Task: estimate the r2SCAN result for V_O defect in the interface region of a-HfO2 on a-In2O3 (distance to interface 2 = 6.5 Å, in a-In2O3, In coordination number 4) (remark: one site in one model; one charge is only metastable; the glass itself may hold the carrier; not converged with the cell's size; a lower structure may be missing; the same calculation in HSE06 missed its lab check).
Answer: ε(+2/+1) − E_VBM, a-In2O3 2.06 eV and ε(+2/0) − E_VBM, a-In2O3 1.64 eV